First-principles data

GGA-PBEsol gives a lone Ni ad-atom on Mo(100) an adatom–Mo bond length (shortest) at the most stable site of 2.46 Å, a vertical adatom height in the most favourable adsorption site, referenced to the clean surface's outermost atom of 1.01 Å, a Bader charge q in the most favorable site of -0.61 e and an adatom local spin magnetic moment, magnitude, by Hirshfeld analysis at the energetically most favorable site of 0.00 μ_B.